Calculated properties

Compound & Space group & Theory & Remark & Total magnetic moment per atom [μ_B/atom] & measured \\
\hline
Th2Ni3IrGe4 & P4mm & r²SCAN & - & 0.00 & - \\
chromium diboride (CrB$_2$) & P6$_3$/mmc, no. 194 & r²SCAN & - & 0.00 & - \\
Co$_9$MoTi$_2$ & R3m, no. 160 & r²SCAN & - & 0.62 & - \\
KBa & P-6m2 & GGA-PBE & - & 0.00 & - \\
InAgTl$_4$Te$_4$ & I222, no. 23 & GGA-PBEsol & - & 0.00 & - \\
AlCuK$_2$P$_2$ & Ibam, no. 72 & GGA-PBE & - & 0.00 & - \\
TiNa$_2$TeO$_6$ & P-31c, no. 163 & r²SCAN & - & 0.00 & - \\
SrAg$_2$SiTe$_4$ & I222, no. 23 & r²SCAN & - & 0.00 & - \\
Eu4N2HCl & R-3m & r²SCAN & the magnetic order is undecided & 3.50 & - \\
TlAlTe2 & I4/mcm & r2SCAN+rVV10 & - & 0.00 & - \\
SnCdLi$_2$S$_4$ & Pc, no. 7 & r²SCAN & - & 0.00 & - \\
Mg$_2$Rb$_2$AsP & P4mm, no. 99 & r2SCAN+rVV10 & - & 0.00 & - \\
KNa2In2Bi3 & Cmcm & r2SCAN+rVV10 & - & 0.00 & - \\
AlRh$_4$Mn$_2$Si & P4/mmm, no. 123 & GGA-PBE & - & 1.13 & - \\
La3PrFe4O12 & Pm & r2SCAN+U & 4f moments left out & 0.00 & - \\
defect chalcopyrite Al$_2$CdTe$_4$ & I-4, no. 82 & r2SCAN+rVV10 & - & 0.00 & - \\
silver bismuth telluride (AgBiTe$_2$) & Fd-3m, no. 227 & r2SCAN+rVV10 & - & 0.00 & - \\
FeMn$_2$Cl$_6$ & P-42$_1$m, no. 113 & r2SCAN+U & the magnetic order is undecided & 0.00 & - \\
Ga$_2$B$_3$P$_5$O$_{20}$ & C2, no. 5 & r²SCAN & - & 0.00 & - \\
MnAs & P6/mmm & r²SCAN & - & 0.49 & MnAs (NiAs type, P63/mmc): saturation moment per atom 1.7 μB \\
K$_4$SiSe$_4$ & P-42$_1$c, no. 114 & r²SCAN & - & 0.00 & - \\
CdRbSb & P4/nmm, no. 129 & HSEsol & - & 0.00 & - \\
rhenium tetrafluoride (ReF$_4$) & I4/m, no. 87 & r²SCAN & - & 0.00 & - \\
Cs2AgInCl6 double perovskite & Fm-3m & r2SCAN+rVV10 & - & 0.00 & - \\
palladium metaarsenate (PdAs$_2$O$_6$) & P-31m, no. 162 & r2SCANh & - & 0.00 & - \\
OsKCs$_2$O$_6$ & P1, no. 1 & r²SCAN & the magnetic order is undecided & 0.10 & - \\
A15 CoV$_3$ & - & r²SCAN & - & 0.00 & - \\
ZnPtO2 & P42/mmc & r²SCAN & - & 0.00 & - \\
ZnLi$_2$Si & F-43m, no. 216 & GGA-PBE & - & 0.00 & - \\
BiTh2O5I & P4/nmm & r2SCAN+rVV10 & - & 0.00 & - \\
half-Heusler BiMgLi & - & HSEsol & - & 0.00 & - \\
L21 InAu$_2$Lu & - & GGA-PBE & - & 0.00 & - \\